First-principles data

crystal  symmetry  method  E<sub>form</sub> [eV/atom]  experimental value
barium beryllium titanium oxide (BaBeTiO<sub>4</sub>)  #173  r2SCAN  -3.22  -
BaMoSi2O6  I4/m  r²SCAN+U  -2.89  -
lanthanum iron rhenium oxide (La<sub>2</sub>FeReO<sub>8</sub>)  #82  r²SCAN+U  -2.63  -
calcium nickel fluoride (CaNiF<sub>5</sub>)  #15  r²SCAN+U  -2.89  -
sodium gold fluoride (NaAuF<sub>6</sub>)  #148  HSE06  -1.47  -
NiB<sub>3</sub>P<sub>5</sub>  #51  PBE  -0.35  -
spinel Cu<sub>2</sub>GeO<sub>4</sub>  -  r²SCAN+rVV10  -1.22  -
lead tantalum fluoride (PbTaF<sub>7</sub>)  #11  r2SCAN  -3.25  -
Na<sub>5</sub>CaSiP  #187  r2SCAN  -0.30  -
potassium chromium fluoride (K<sub>2</sub>CrF<sub>6</sub>)  #139  r²SCAN+rVV10  -3.05  -
molybdenum beryllium boride (MoBeB)  #63  r2SCAN  -0.22  -
intermetallic Cs<sub>4</sub>PdPb<sub>4</sub>  #82  r2SCAN  -0.34  -
rubidium iron fluoride (Rb<sub>2</sub>FeF<sub>6</sub>)  #139  PBE  -2.46  -
intermetallic ScZr<sub>2</sub>Ni<sub>9</sub>  #166  r2SCAN  -0.42  -
lead tantalum molybdenum oxide (Pb<sub>2</sub>TaMoO<sub>6</sub>)  #12  r²SCAN+U  -2.19  -
Fe2O3  Cmc21  r²SCAN+U  -1.66  Fe2O3 (α, R-3c): formation enthalpy = -824.2 kJ/mol (298 K)